We ran optB86b-vdW on trigonal LiSbTeO6 in P312 and found that its cell volume per atom is 13 Å^3/atom. We ran r2SCAN on hexagonal CuCd3 in P6_3/mmc and found that its cell volume per atom is 18 Å^3/atom.